DFT results

Si-O bond breaking by HF2⁻(aq) in SiO2 modeled as a Si(OH)3-OSiH3 cluster, no further explicit waters, etchant at 1 mol/L, associative path by DLPNO-CCSD(T)/CBS//B3LYP-D4 plus ωB97M-V/SMD solvation (remark: this method missed its lab check; with so few waters the separated reactants lie too high, so the etchant seems too reactive) → Gibbs energy of the reactant complex relative to the separated reactants (25 °C) -7.0 kJ/mol, Gibbs energy of the first transition state relative to the separated reactants (Si-F forms, 25 °C) 25.0 kJ/mol, Gibbs energy of the intermediate relative to the separated reactants (adduct, 25 °C) 10.5 kJ/mol, Gibbs energy of the second transition state relative to the separated reactants (Si-O breaks and H transfer, 25 °C) 28.8 kJ/mol, Gibbs energy of the product complex relative to the separated reactants (25 °C) -19.6 kJ/mol
aqueous cleavage of the Si-O bond of SiF3-OSi(CH3)3 (a cluster model of a silylated oxide or low-k film) by water (helped by H3PO4), 3 further explicit waters, etchant at 1 mol/L, associative path by ωB97M-V/SMD//B3LYP-D4 (remark: this method missed its lab check) → Gibbs energy of the reactant complex relative to the separated reactants (25 °C) 30.1 kJ/mol, Gibbs energy of the first transition state relative to the separated reactants (Si-O forms, 25 °C) 47.2 kJ/mol, Gibbs energy of the first intermediate relative to the separated reactants (adduct, 25 °C) 25.7 kJ/mol, Gibbs energy of the second intermediate relative to the separated reactants (adduct, 25 °C) 24.9 kJ/mol, Gibbs energy of the third transition state relative to the separated reactants (H transfer, 25 °C) 47.2 kJ/mol, Gibbs energy of the third intermediate relative to the separated reactants (adduct, 25 °C) 43.0 kJ/mol
neutral Si–N hydrolysis of Si(NHSiH3)2F-NHSiH3 (Si3N4 cluster model) in water, 3 further explicit waters, in pure water, associative path by LC-ωPBE-D3(BJ)/SMD//B3LYP-D4 (remark: this method missed its lab check) → Gibbs energy of the reactant complex relative to the separated reactants (25 °C) 26.0 kJ/mol, Gibbs energy of the first transition state relative to the separated reactants (Si-O forms, 25 °C) 46.3 kJ/mol, Gibbs energy of the first intermediate relative to the separated reactants (adduct, 25 °C) 34.2 kJ/mol, Gibbs energy of the second transition state relative to the separated reactants (3 H transfers, 25 °C) 66.9 kJ/mol, Gibbs energy of the second intermediate relative to the separated reactants (adduct, 25 °C) 13.3 kJ/mol, Gibbs energy of the third transition state relative to the separated reactants (Si-N breaks, 25 °C) 18.5 kJ/mol
Ga-O bond breaking by OH⁻(aq) in Ga2O3 modeled as a GaF2(H2O)-OGa(OH)2(H2O) cluster, 3 further explicit waters, etchant at 1 mol/L, hydrolysis by PBE0-D3(BJ)/SMD//B3LYP-D4 (remark: this method missed its lab check; includes the metal's uptake of water; the metal may hold too few waters; forms with a further bridge, which can be much lower, were left out) → Gibbs energy of the reactant complex relative to the separated reactants (25 °C) -65.9 kJ/mol, Gibbs energy of the transition state relative to the separated reactants (Ga-O breaks, 25 °C) -40.2 kJ/mol, Gibbs energy of the product complex relative to the separated reactants (25 °C) -54.4 kJ/mol
breaking of the Ga-O bond in a cluster model of Ga2O3, Ga(OH)F(H2O)-OGa(OH)2(H2O), on reaction with H3PO4 in the aqueous phase, 3 further explicit waters, etchant at 1 mol/L, a path on which the metal first binds the new group by LC-ωPBE-D3(BJ)/SMD//B3LYP-D4 (remark: this method missed its lab check; includes the metal's uptake of water; the metal may hold too few waters; forms with a further bridge, which can be much lower, were left out) → Gibbs energy of the reactant complex relative to the separated reactants (25 °C) -3.0 kJ/mol, Gibbs energy of the first transition state relative to the separated reactants (Ga-O forms and H transfer, 25 °C) 10.9 kJ/mol, Gibbs energy of the intermediate relative to the separated reactants (with the bond whole and a new group other than water on the metal, 25 °C) -46.7 kJ/mol, Gibbs energy of the second transition state relative to the separated reactants (Ga-O breaks, 25 °C) -0.3 kJ/mol, Gibbs energy of the product complex relative to the separated reactants (25 °C) -13.8 kJ/mol
splitting of the Ge–H bond in GeH2(GeH3)–H (a cluster mimicking Ge) on reaction with HF under aqueous conditions, 3 further explicit waters, etchant at 1 mol/L, direct path with no adduct by ωB97M-V/C-PCM//B3LYP-D4 (remark: this method missed its lab check) → Gibbs energy of the reactant complex relative to the separated reactants (25 °C) 41.7 kJ/mol, Gibbs energy of the transition state relative to the separated reactants (Ge-F forms, Ge-H breaks and 4 H transfers, 25 °C) 154.5 kJ/mol, Gibbs energy of the product complex relative to the separated reactants (25 °C) 27.8 kJ/mol
the aqueous cleavage of the Ge-O bond of Ge(OH)3-OH by F⁻, 3 further explicit waters, etchant at 1 mol/L, associative path by ωB97M-V/C-PCM//B3LYP-D4 (remark: this method missed its lab check) → Gibbs energy of the reactant complex relative to the separated reactants (25 °C) 5.3 kJ/mol, Gibbs energy of the first transition state relative to the separated reactants (Ge-F forms, 25 °C) 15.2 kJ/mol, Gibbs energy of the first intermediate relative to the separated reactants (adduct, 25 °C) -4.6 kJ/mol, Gibbs energy of the second intermediate relative to the separated reactants (adduct, 25 °C) 54.2 kJ/mol, Gibbs energy of the third transition state relative to the separated reactants (Ge-O breaks and H transfer, 25 °C) 57.8 kJ/mol, Gibbs energy of the product complex relative to the separated reactants (25 °C) -5.5 kJ/mol
the aqueous cleavage of the Si-O bond of Si(CH2SiH3)(OH)2-OSiH3 (a cluster model of a low-k film or a silane's monolayer) by OH⁻, 3 further explicit waters, etchant at 1 mol/L, associative path by PBE0-D3(BJ)/SMD//B3LYP-D4 (remark: this method missed its lab check) → Gibbs energy of the reactant complex relative to the separated reactants (25 °C) -18.7 kJ/mol, Gibbs energy of the first transition state relative to the separated reactants (Si-O forms, 25 °C) 51.6 kJ/mol, Gibbs energy of the intermediate relative to the separated reactants (adduct, 25 °C) 29.7 kJ/mol, Gibbs energy of the second transition state relative to the separated reactants (Si-O breaks, 25 °C) 42.3 kJ/mol, Gibbs energy of the product complex relative to the separated reactants (25 °C) -13.5 kJ/mol
reaction in which HO2⁻ in water oxidizes the silicon–silicon bond of the Si model cluster SiH2(OH)-SiH3, 3 further explicit waters, etchant at 1 mol/L, multistep oxidation by ωB97M-V/SMD//B3LYP-D4 (remark: this method missed its lab check) → Gibbs energy of the reactant complex relative to the separated reactants (25 °C) -9.6 kJ/mol, Gibbs energy of the first transition state relative to the separated reactants (Si-O forms, 25 °C) 15.7 kJ/mol, Gibbs energy of the intermediate relative to the separated reactants (adduct, 25 °C) -4.6 kJ/mol, Gibbs energy of the second transition state relative to the separated reactants (Si-O forms, Si-Si breaks, O-O breaks and H transfer, 25 °C) 18.0 kJ/mol, Gibbs energy of the product complex relative to the separated reactants (25 °C) -544.7 kJ/mol
reaction in which H2O2 in water oxidizes the silicon–germanium bond of the SiGe model cluster SiH(OH)2-GeH3, 3 further explicit waters, etchant at 1 mol/L, multistep oxidation by ωB97M-V/C-PCM//B3LYP-D4 (remark: this method missed its lab check) → Gibbs energy of the reactant complex relative to the separated reactants (25 °C) 20.6 kJ/mol, Gibbs energy of the first intermediate relative to the separated reactants (adduct, 25 °C) 81.1 kJ/mol, Gibbs energy of the second intermediate relative to the separated reactants (adduct, 25 °C) 46.4 kJ/mol, Gibbs energy of the third transition state relative to the separated reactants (Ge-O forms, Si-Ge breaks, O-O breaks and H transfer, 25 °C) 89.3 kJ/mol, Gibbs energy of the product complex relative to the separated reactants (25 °C) -458.6 kJ/mol
aqueous hydrolysis of the Si-O bond of Si(NH2)2(OH)-OSiH3 (SiON cluster model) assisted by H3PO4, 3 further explicit waters, etchant at 1 mol/L, associative path by r2SCAN-D4/SMD//B3LYP-D4 (remark: this method missed its lab check) → Gibbs energy of the reactant complex relative to the separated reactants (25 °C) -11.8 kJ/mol, Gibbs energy of the first intermediate relative to the separated reactants (adduct, 25 °C) -40.4 kJ/mol, Gibbs energy of the second transition state relative to the separated reactants (H transfer, 25 °C) -29.7 kJ/mol, Gibbs energy of the second intermediate relative to the separated reactants (adduct, 25 °C) -65.1 kJ/mol, Gibbs energy of the third transition state relative to the separated reactants (Si-O forms, 25 °C) -29.9 kJ/mol, Gibbs energy of the third intermediate relative to the separated reactants (adduct, 25 °C) -57.6 kJ/mol
breaking of the In-O bond in a cluster model of In2O3, In(OH)2(H2O)-OIn(OH)2(H2O), on reaction with H3PO4 in the aqueous phase, 3 further explicit waters, etchant at 1 mol/L, a path on which the metal first binds the new group by ωB97M-V/C-PCM//B3LYP-D4 (remark: this method missed its lab check; includes the metal's uptake of water; the metal may hold too few waters; forms with a further bridge, which can be much lower, were left out) → Gibbs energy of the reactant complex relative to the separated reactants (25 °C) -80.5 kJ/mol, Gibbs energy of the first transition state relative to the separated reactants (In-O forms, 25 °C) -66.4 kJ/mol, Gibbs energy of the first intermediate relative to the separated reactants (with the bond whole and a new group other than water on the metal, 25 °C) -72.0 kJ/mol, Gibbs energy of the second intermediate relative to the separated reactants (with the bond whole and a new group other than water on the metal, 25 °C) -99.1 kJ/mol, Gibbs energy of the third transition state relative to the separated reactants (In-O forms, 25 °C) -98.2 kJ/mol, Gibbs energy of the third intermediate relative to the separated reactants (with the bond whole and a new group other than water on the metal, 25 °C) -118.0 kJ/mol
aqueous hydrolysis of the Si-O bond of Si(NHSiH3)2(OH)-OSiH3 (SiON cluster model) assisted by H3PO4, 3 further explicit waters, etchant at 1 mol/L, associative path by ωB97M-V/C-PCM//B3LYP-D4 (remark: this method missed its lab check) → Gibbs energy of the reactant complex relative to the separated reactants (25 °C) 47.3 kJ/mol, Gibbs energy of the first transition state relative to the separated reactants (Si-O forms, 25 °C) 71.3 kJ/mol, Gibbs energy of the first intermediate relative to the separated reactants (adduct, 25 °C) 39.1 kJ/mol, Gibbs energy of the second intermediate relative to the separated reactants (adduct, 25 °C) 34.0 kJ/mol, Gibbs energy of the third intermediate relative to the separated reactants (adduct, 25 °C) 55.7 kJ/mol, Gibbs energy of the fourth transition state relative to the separated reactants (Si-O breaks, 25 °C) 67.3 kJ/mol
reaction in which H2O2 in water oxidizes the germanium–silicon bond of the SiGe model cluster GeH(SiH3)2-SiH3, 3 further explicit waters, etchant at 1 mol/L, one-step oxidation by PBE0-D3(BJ)/SMD//B3LYP-D4 (remark: this method missed its lab check) → Gibbs energy of the reactant complex relative to the separated reactants (25 °C) 32.0 kJ/mol, Gibbs energy of the transition state relative to the separated reactants (Ge-O forms, Si-O forms, Ge-Si breaks, O-O breaks and 4 H transfers, 25 °C) 115.2 kJ/mol, Gibbs energy of the product complex relative to the separated reactants (25 °C) -371.3 kJ/mol
aqueous cleavage of the Si-O bond of SiF3-OH by OH⁻, 3 further explicit waters, etchant at 1 mol/L, associative path by PBE0-D3(BJ)/SMD//B3LYP-D4 (remark: this method missed its lab check) → Gibbs energy of the reactant complex relative to the separated reactants (25 °C) -45.8 kJ/mol, Gibbs energy of the first transition state relative to the separated reactants (Si-O forms and 2 H transfers, 25 °C) -2.9 kJ/mol, Gibbs energy of the first intermediate relative to the separated reactants (adduct, 25 °C) -70.0 kJ/mol, Gibbs energy of the second transition state relative to the separated reactants (Si-O forms, 25 °C) -27.8 kJ/mol, Gibbs energy of the second intermediate relative to the separated reactants (adduct, 25 °C) -30.7 kJ/mol, Gibbs energy of the third transition state relative to the separated reactants (2 H transfers, 25 °C) -4.2 kJ/mol
H3O⁺ attack on SiH(SiH3)(OH)-SiH3 (a molecular model of silicon) in water with hydrolysis of the Si–Si bond, 3 further explicit waters, etchant at 1 mol/L, associative path by PBE0-D3(BJ)/SMD//B3LYP-D4 (remark: this method missed its lab check; probably too high, as the hydronium must stay beside the bond) → Gibbs energy of the reactant complex relative to the separated reactants (25 °C) 22.1 kJ/mol, Gibbs energy of the first transition state relative to the separated reactants (Si-O forms and H transfer, 25 °C) 60.1 kJ/mol, Gibbs energy of the second transition state relative to the separated reactants (Si-Si breaks and 2 H transfers, 25 °C) 150.6 kJ/mol, Gibbs energy of the product complex relative to the separated reactants (25 °C) -41.1 kJ/mol
aqueous Si-O scission with F⁻ as the etching species (Si(OH)3-OSi(OH)3 cluster for SiO2), 6 further explicit waters, etchant at 1 mol/L, associative path by ωB97M-V/SMD//B3LYP-D4 (remark: this method missed its lab check) → Gibbs energy of the reactant complex relative to the separated reactants (25 °C) -19.7 kJ/mol, Gibbs energy of the first transition state relative to the separated reactants (Si-F forms, 25 °C) 15.5 kJ/mol, Gibbs energy of the intermediate relative to the separated reactants (adduct, 25 °C) 9.0 kJ/mol, Gibbs energy of the second transition state relative to the separated reactants (Si-O breaks, 25 °C) 34.2 kJ/mol, Gibbs energy of the product complex relative to the separated reactants (25 °C) 6.4 kJ/mol
aqueous cleavage of the Sn-O bond of Sn(OH)3-OIn(OH)2(H2O) (a cluster model of an oxide of In, Ga, Zn or Sn, such as IGZO or ITO) by HF2⁻, 3 further explicit waters, etchant at 1 mol/L, a path on which the metal first binds the new group by ωB97M-V/C-PCM//B3LYP-D4 (remark: this method missed its lab check; includes the metal's uptake of water; the metal may hold too few waters; forms with a further bridge, which can be much lower, were left out) → Gibbs energy of the reactant complex relative to the separated reactants (25 °C) -74.1 kJ/mol, Gibbs energy of the first transition state relative to the separated reactants (Sn-F forms and H transfer, 25 °C) -69.8 kJ/mol, Gibbs energy of the first intermediate relative to the separated reactants (with the bond whole and a new group other than water on the metal, 25 °C) -121.0 kJ/mol, Gibbs energy of the second transition state relative to the separated reactants (Sn-F forms, 25 °C) -81.1 kJ/mol, Gibbs energy of the second intermediate relative to the separated reactants (with the bond whole and a new group other than water on the metal, 25 °C) -147.0 kJ/mol, Gibbs energy of the third transition state relative to the separated reactants (Sn-O breaks, 25 °C) -96.4 kJ/mol
Si-O bond-breaking reaction in wet etching of As-doped oxide (modeled as a Si(OH)3-OAs(OH)2 cluster) by aqueous HF2⁻, 3 further explicit waters, etchant at 1 mol/L, associative path by LC-ωPBE-D3(BJ)/SMD//B3LYP-D4 (remark: this method missed its lab check) → Gibbs energy of the reactant complex relative to the separated reactants (25 °C) 17.5 kJ/mol, Gibbs energy of the first transition state relative to the separated reactants (Si-F forms and H transfer, 25 °C) 53.8 kJ/mol, Gibbs energy of the first intermediate relative to the separated reactants (adduct, 25 °C) 35.3 kJ/mol, Gibbs energy of the second transition state relative to the separated reactants (H transfer, 25 °C) 39.4 kJ/mol, Gibbs energy of the second intermediate relative to the separated reactants (adduct, 25 °C) 38.0 kJ/mol, Gibbs energy of the third transition state relative to the separated reactants (Si-O breaks, 25 °C) 40.4 kJ/mol
H3PO4-assisted B-O hydrolysis step in aqueous etching of B2O3 (modeled by the B(OH)2-OB(OH)2 cluster), 3 further explicit waters, etchant at 1 mol/L, associative path by LC-ωPBE-D3(BJ)/SMD//B3LYP-D4 (remark: this method missed its lab check) → Gibbs energy of the reactant complex relative to the separated reactants (25 °C) 19.3 kJ/mol, Gibbs energy of the first transition state relative to the separated reactants (B-O forms, 25 °C) 45.6 kJ/mol, Gibbs energy of the intermediate relative to the separated reactants (adduct, 25 °C) 31.5 kJ/mol, Gibbs energy of the second transition state relative to the separated reactants (B-O breaks and 2 H transfers, 25 °C) 36.9 kJ/mol, Gibbs energy of the product complex relative to the separated reactants (25 °C) 11.1 kJ/mol
water attack on Si(OH)3–OB(OH)2 with Si–O bond rupture in the aqueous phase (molecular model of borosilicate glass), 3 further explicit waters, in pure water, associative path by PBE0-D3(BJ)/SMD//B3LYP-D4 (remark: this method missed its lab check) → Gibbs energy of the reactant complex relative to the separated reactants (25 °C) 6.6 kJ/mol, Gibbs energy of the first intermediate relative to the separated reactants (adduct, 25 °C) 47.9 kJ/mol, Gibbs energy of the second transition state relative to the separated reactants (2 H transfers, 25 °C) 69.3 kJ/mol, Gibbs energy of the second intermediate relative to the separated reactants (adduct, 25 °C) 72.1 kJ/mol, Gibbs energy of the product complex relative to the separated reactants (25 °C) 8.0 kJ/mol
aqueous oxidation of the Ge-Si bond of GeH2-Si on an edge of a ten-atom cage cut from silicon and capped with H, as on a (100) face, with Si elsewhere (a cluster model of SiGe) by HO2⁻, 3 further explicit waters, etchant at 1 mol/L, multistep oxidation by ωB97M-V/C-PCM//B3LYP-D4 (remark: this method missed its lab check) → Gibbs energy of the reactant complex relative to the separated reactants (25 °C) 32.3 kJ/mol, Gibbs energy of the first transition state relative to the separated reactants (Si-O forms, 25 °C) 34.8 kJ/mol, Gibbs energy of the intermediate relative to the separated reactants (with the bond whole, 25 °C) 1.8 kJ/mol, Gibbs energy of the second transition state relative to the separated reactants (Ge-O forms, Ge-Si breaks and O-O breaks, 25 °C) 44.6 kJ/mol, Gibbs energy of the product complex relative to the separated reactants (25 °C) -385.0 kJ/mol
hydrolysis of the Si–Ge bond in the SiGe cluster model Si(GeH3)2F-GeH3 by H2O in aqueous solution, 3 further explicit waters, in pure water, associative path by PBE0-D3(BJ)/SMD//B3LYP-D4 (remark: this method missed its lab check) → Gibbs energy of the reactant complex relative to the separated reactants (25 °C) 23.0 kJ/mol, Gibbs energy of the first transition state relative to the separated reactants (Si-O forms and 2 H transfers, 25 °C) 67.5 kJ/mol, Gibbs energy of the first intermediate relative to the separated reactants (adduct, 25 °C) 68.2 kJ/mol, Gibbs energy of the second transition state relative to the separated reactants (Si-Ge breaks, 25 °C) 83.3 kJ/mol, Gibbs energy of the second intermediate relative to the separated reactants (with the bond broken and a new group on the center, 25 °C) 67.6 kJ/mol, Gibbs energy of the third transition state relative to the separated reactants (2 H transfers, 25 °C) 64.6 kJ/mol
acidic Al–N hydrolysis (cluster: Al(OH)2(H2O)-NHAl(OH)2(H2O), model for: AlN, etchant: aq. H3O⁺), 3 further explicit waters, etchant at 1 mol/L, hydrolysis by r2SCAN-D4/SMD//B3LYP-D4 (remark: this method missed its lab check; includes the metal's uptake of water; the metal may hold too few waters; forms with a further bridge, which can be much lower, were left out) → Gibbs energy of the reactant complex relative to the separated reactants (25 °C) -33.9 kJ/mol, Gibbs energy of the transition state relative to the separated reactants (Al-N breaks, 25 °C) 24.8 kJ/mol, Gibbs energy of the product complex relative to the separated reactants (25 °C) -70.4 kJ/mol
aqueous cleavage of the Ge-Si bond of Ge(OSiH3)3-SiH3 (a cluster model of SiGe under its native oxide) by F⁻, 3 further explicit waters, etchant at 1 mol/L, associative path by ωB97M-V/C-PCM//B3LYP-D4 (remark: this method missed its lab check) → Gibbs energy of the reactant complex relative to the separated reactants (25 °C) 33.4 kJ/mol, Gibbs energy of the intermediate relative to the separated reactants (adduct, 25 °C) 9.6 kJ/mol, Gibbs energy of the second transition state relative to the separated reactants (Ge-O forms, Ge-Si breaks and H transfer, 25 °C) 150.0 kJ/mol, Gibbs energy of the product complex relative to the separated reactants (25 °C) -19.8 kJ/mol
the aqueous cleavage of the Ti-O bond of TiF3-OTi(OH)3 (a cluster model of TiO2) by HCl, 3 further explicit waters, etchant at 1 mol/L, its parts already together, a path on which the metal first binds the new group by PBE0-D3(BJ)/SMD//B3LYP-D4 (remark: this method missed its lab check; includes the metal's uptake of water; the metal may hold too few waters; forms with a further bridge, which can be much lower, were left out) → Gibbs energy of the reactant complex relative to the separated reactants (25 °C) -20.5 kJ/mol, Gibbs energy of the first transition state relative to the separated reactants (Ti-Cl forms, 25 °C) -3.2 kJ/mol, Gibbs energy of the first intermediate relative to the separated reactants (with the bond whole and a new group other than water on the metal, 25 °C) -25.5 kJ/mol, Gibbs energy of the second transition state relative to the separated reactants (H transfer, 25 °C) -0.1 kJ/mol, Gibbs energy of the second intermediate relative to the separated reactants (with the bond whole and a new group other than water on the metal, 25 °C) -7.5 kJ/mol, Gibbs energy of the third transition state relative to the separated reactants (Ti-O breaks, 25 °C) 29.8 kJ/mol
aqueous cleavage of the Hf-O bond of Hf(OH)3-OTi(OH)3 (a cluster model of doped or mixed HfO2) by HF with H3O⁺, 3 further explicit waters, etchant at 1 mol/L, its parts already together, a path on which the metal first binds the new group by ωB97M-V/SMD//B3LYP-D4 (remark: this method missed its lab check; includes the metal's uptake of water; the metal may hold too few waters; forms with a further bridge, which can be much lower, were left out) → Gibbs energy of the reactant complex relative to the separated reactants (25 °C) -97.3 kJ/mol, Gibbs energy of the first transition state relative to the separated reactants (Hf-F forms, 25 °C) -57.0 kJ/mol, Gibbs energy of the first intermediate relative to the separated reactants (with the bond whole and a new group other than water on the metal, 25 °C) -132.7 kJ/mol, Gibbs energy of the second intermediate relative to the separated reactants (with the bond whole and a new group other than water on the metal, 25 °C) -87.0 kJ/mol, Gibbs energy of the product complex relative to the separated reactants (25 °C) -92.8 kJ/mol
aqueous-phase Si–O bond scission in the SiO2 model cluster Si(OH)3-OSiH3 by H2O with the assistance of ethylenediamine (EDA), 3 further explicit waters, etchant at 1 mol/L, associative path by r2SCAN-D4/SMD//B3LYP-D4 (remark: this method missed its lab check) → Gibbs energy of the reactant complex relative to the separated reactants (25 °C) -11.9 kJ/mol, Gibbs energy of the first transition state relative to the separated reactants (Si-O forms and 2 H transfers, 25 °C) 34.4 kJ/mol, Gibbs energy of the intermediate relative to the separated reactants (adduct, 25 °C) 22.3 kJ/mol, Gibbs energy of the second transition state relative to the separated reactants (Si-O breaks, 25 °C) 41.7 kJ/mol, Gibbs energy of the product complex relative to the separated reactants (25 °C) -7.0 kJ/mol
the aqueous cleavage of the Si-O bond of SiF3-OSiH3 (a cluster model of SiO2) by HF with H3O⁺, 3 further explicit waters, etchant at 1 mol/L, its parts already together, associative path by PBE0-D3(BJ)/SMD//B3LYP-D4 (remark: this method missed its lab check) → Gibbs energy of the reactant complex relative to the separated reactants (25 °C) 29.5 kJ/mol, Gibbs energy of the first transition state relative to the separated reactants (Si-F forms and H transfer, 25 °C) 43.3 kJ/mol, Gibbs energy of the first intermediate relative to the separated reactants (adduct, 25 °C) 28.4 kJ/mol, Gibbs energy of the second transition state relative to the separated reactants (H transfer, 25 °C) 40.1 kJ/mol, Gibbs energy of the second intermediate relative to the separated reactants (adduct, 25 °C) 38.2 kJ/mol, Gibbs energy of the third transition state relative to the separated reactants (Si-O breaks, 25 °C) 54.6 kJ/mol
the aqueous cleavage of the Zn-O bond of Zn(OH)(H2O)2-OIn(OH)2(H2O) (a cluster model of an oxide of In, Ga, Zn or Sn, such as IGZO or ITO) by acid hydrolysis with H3O⁺, 3 further explicit waters, etchant at 1 mol/L, hydrolysis by r2SCAN-D4/SMD//B3LYP-D4 (remark: this method missed its lab check; includes the metal's uptake of water; the metal may hold too few waters; forms with a further bridge, which can be much lower, were left out) → Gibbs energy of the reactant complex relative to the separated reactants (25 °C) -57.4 kJ/mol, Gibbs energy of the transition state relative to the separated reactants (Zn-O breaks, 25 °C) -29.1 kJ/mol, Gibbs energy of the product complex relative to the separated reactants (25 °C) -42.7 kJ/mol
aqueous Si-Si bond oxidation reaction Si(SiH3)(OH)2-SiH3 + H2O2 (cluster model of silicon), 3 further explicit waters, etchant at 1 mol/L, multistep oxidation by r2SCAN-D4/SMD//B3LYP-D4 (remark: this method missed its lab check) → Gibbs energy of the reactant complex relative to the separated reactants (25 °C) 12.9 kJ/mol, Gibbs energy of the first intermediate relative to the separated reactants (adduct, 25 °C) 58.5 kJ/mol, Gibbs energy of the second transition state relative to the separated reactants (H transfer, 25 °C) 63.0 kJ/mol, Gibbs energy of the second intermediate relative to the separated reactants (adduct, 25 °C) 41.5 kJ/mol, Gibbs energy of the third transition state relative to the separated reactants (Si-O forms, Si-Si breaks, O-O breaks and 3 H transfers, 25 °C) 44.0 kJ/mol, Gibbs energy of the product complex relative to the separated reactants (25 °C) -528.3 kJ/mol
the aqueous oxidation of the Si-Si bond of SiH(SiH3)2-SiH3 (a cluster model of silicon) by H2O2, 3 further explicit waters, etchant at 1 mol/L, multistep oxidation by ωB97M-V/C-PCM//B3LYP-D4 (remark: this method missed its lab check) → Gibbs energy of the reactant complex relative to the separated reactants (25 °C) 31.8 kJ/mol, Gibbs energy of the intermediate relative to the separated reactants (with the bond whole, 25 °C) 113.5 kJ/mol, Gibbs energy of the second transition state relative to the separated reactants (Si-O forms, Si-Si breaks, O-O breaks and H transfer, 25 °C) 139.4 kJ/mol, Gibbs energy of the product complex relative to the separated reactants (25 °C) -448.1 kJ/mol